V_O(2H) in amorphous InGaZnO4 obtained with a 3 K/ps quench, Fermi level at E_c, μ referenced to ½E[O2] and ½E[H2]; HISS (remark: a learned potential made the glass; not checked against measurements); σ(E_f) over sites, q = +2: 0.49 eV; σ(E_f) over sites, q = 0: 0.58 eV
TiN(100) (clean surface), reaction toluidine → C7H8N* + H* (by C-H scission, with the H going to the surface's N; toluidine = p-toluidine), 1.16 nm² supercell; r2SCAN+rVV10; bond distance of the new H-N bond in the final state: 1.03 Å